With PET-OMat-S (machine-learned potential), we obtain for MoSi2C3 in P3m1 (remark: without LO-TO splitting) a top optical phonon of 772 cm-1.
Calculations on Ga3BN2P2 in P-4m2, No. 115 with r²SCAN (remark: without LO-TO splitting) yield a top optical phonon of 719 cm-1.
With r²SCAN, we obtain for BaAu2SnTe2Se2 in C2, No. 5 (remark: without LO-TO splitting) a top optical phonon of 217 cm-1.
Calculations on TeAsCl in P6_3mc, No. 186 with rVV10 (remark: without LO-TO splitting) yield a top optical phonon of 245 cm-1.
Calculations on ZnCd4SSe4 in Imm2, No. 44 (shear strain of +1.5% between the [100] and [010] directions) with PBEsol (remark: without LO-TO splitting) yield a top optical phonon of 267 cm-1.
Calculations on BaPdZn2 in R-3m (on the lattice of BaCuZn2) with PET-OMAD-S (machine-learned potential) (remark: without LO-TO splitting) yield a top optical phonon of 217 cm-1.
With HSE06, we obtain for Ta3Ir5 in Amm2, No. 38 (under 12 GPa pressure) (remark: without LO-TO splitting) a top optical phonon of 233 cm-1.
Calculations on TiNbRu2 in P4/mmm, No. 123 (shear strain of +3.6% between the [100] and [001] directions) with PBEsol (remark: without LO-TO splitting) yield a top optical phonon of 259 cm-1.